First-principles data

formula  case  method  remark  result
gaseous RuOF4  name: tetrafluorooxoruthenium  binary-encounter-Bethe (BEB) theory on Hartree-Fock orbitals with an ωB97M-V threshold  not checked against measurements; its ionization threshold is unsure; Hartree-Fock's electronic state may differ from DFT's  electron collisional ionisation rate coefficient in a Maxwellian plasma with kT_e = 2 eV 1.7e-17 m³/s; electron collisional ionisation rate coefficient in a Maxwellian plasma with kT_e = 3 eV 2.6e-16 m³/s; electron collisional ionisation rate coefficient in a Maxwellian plasma with kT_e = 5 eV 3.2e-15 m³/s; electron collisional ionisation rate coefficient in a Maxwellian plasma with kT_e = 10 eV 2.9e-14 m³/s
hydroxylated monoclinic ZrO2(-111), with 4.5 bridging OH per nm²  reaction O-H* + Hf(NMe2)4 → O-Hf(NMe2)3* + HNMe2 (Hf(NMe2)4 = tetrakis(dimethylamido)hafnium) at a full inhibitor layer of ethanol (bound by EtOH + OH* → C2H5O* + H2O; 4.5 per nm²), less one molecule per cell,, 1.33 nm² cell, gas at 10 Pa  transition-state theory on ωB97M-V//r2SCAN+rVV10  not checked against measurements; with estimated vibrations  log10 of the site-normalized net reaction rate in s⁻¹ at 150 °C, with competing channels neglected 4.1; log10 of the site-normalized net reaction rate in s⁻¹ at 250 °C, with competing channels neglected 4.1; log10 of the site-normalized net reaction rate in s⁻¹ at 350 °C, with competing channels neglected 3.8